Computed values

Calculations on a two-dimensional structure of Bi2SeTe2 (parallel bilayer, Te-on-Te stacking) with PBE+D3(BJ) yield a binding energy per unit area between the two layers of 0.432 J/m2. With HSE03, we obtain for a two-dimensional structure of CuI (bilayer, parallel stacking, I over Cu) a calculated electronic band gap of 2.89 eV. Calculations on a sheet of NbS2 with LDA yield an electron work function of 6.30 eV. With PBE, we obtain for Hf2KLaO6 (No. 25) an electron effective mass m* of 0.67 m_e.